First-principles data

| compound | space group | system | theory | remark | result |
|---|---|---|---|---|---|
| AgAuPdCa | I-4m2, No. 119 | (100) surface plane, 6.3 Å slab | DFT-PBEsol | doubtful | near-Fermi-level density of states (DOS, window half-width ≈ 0.2 eV) 0.400 states/eV per atom |
| MgHf2Ni2 | - | (100) film, about 7 Å thick (on the ordered crystal's own axes), with Zr for the outermost Hf | rev-vdW-DF2 | - | near-Fermi-level density of states (DOS, window half-width ≈ 0.2 eV) 0.903 states/eV per atom |
| Ir3HfSc2 | P4/mmm, No. 123 | (101) surface plane, 11.9 Å slab | TM | - | near-Fermi-level density of states (DOS, window half-width ≈ 0.2 eV) 0.497 states/eV per atom |
| Al2Cu4Ni | Cm, No. 8 | (010) surface plane, 8.9 Å slab | DFT (LDA) | - | near-Fermi-level density of states (DOS, window half-width ≈ 0.2 eV) 0.353 states/eV per atom |
| GaCuY2 | P4/mmm, No. 123 | (110) surface plane, 4.9 Å slab | DFT-r2SCAN | - | near-Fermi-level density of states (DOS, window half-width ≈ 0.2 eV) 1.138 states/eV per atom |
| Co2GdB2 | - | (101)-cut slab, t ≈ 10 Å, outermost Co atoms replaced with Ir | DFT-r2SCAN | - | near-Fermi-level density of states (DOS, window half-width ≈ 0.2 eV) 0.357 states/eV per atom; spin polarization ratio near the Fermi energy 20.96 %; maximum local spin moment 7.097 μB |
| InZnZr2 | P4/mmm, No. 123 | (110) surface plane, 6.4 Å slab | DFT (LDA) | doubtful | near-Fermi-level density of states (DOS, window half-width ≈ 0.2 eV) 1.080 states/eV per atom |
| CuLaMg | P-62m, No. 189 | - | DFT-HSE06 | - | near-Fermi-level density of states (DOS, window half-width ≈ 0.2 eV) 0.755 states/eV per atom |
| CuAu4 | I4/m, No. 87 | (100) surface plane, 6.4 Å slab | DFT-r2SCAN | doubtful | near-Fermi-level density of states (DOS, window half-width ≈ 0.2 eV) 0.313 states/eV per atom |
| Hf4SbAs2P | P-6m2, No. 187 | - | DFT-HSE06 | - | near-Fermi-level density of states (DOS, window half-width ≈ 0.2 eV) 0.195 states/eV per atom |
| TaV2Co5 | I4/mmm | (100) surface, 5.4 Å film | BEEF-vdW | - | near-Fermi-level density of states (DOS, window half-width ≈ 0.2 eV) 1.342 states/eV per atom; spin polarization ratio near the Fermi energy -21.75 %; maximum local spin moment 1.267 μB |
| NiCa2 | Cmcm, No. 63 | (100) surface plane, 8.3 Å slab | DFT-HSE06 | - | near-Fermi-level density of states (DOS, window half-width ≈ 0.2 eV) 0.606 states/eV per atom |
| SnAgLu | P63mc, No. 186 | (11-20) surface plane, 9.2 Å slab | r2SCAN+SOC | - | near-Fermi-level density of states (DOS, window half-width ≈ 0.2 eV) 0.181 states/eV per atom |
| Al3Au2RhHf3 | P-62m, No. 189 | (10-10) surface plane, 5.8 Å slab | vdW-DF-cx | - | near-Fermi-level density of states (DOS, window half-width ≈ 0.2 eV) 0.843 states/eV per atom |
| AuCu3-type GaPu3 | - | - | PBEsol+SOC | not the ground state | near-Fermi-level density of states (DOS, window half-width ≈ 0.2 eV) 3.208 states/eV per atom; maximum local spin moment 4.596 μB; maximum absolute local orbital moment 1.993 μB |
| GaPd2MgSr | I-4m2, No. 119 | (100) surface plane, 6.3 Å slab | HISS+SOC | - | near-Fermi-level density of states (DOS, window half-width ≈ 0.2 eV) 0.451 states/eV per atom |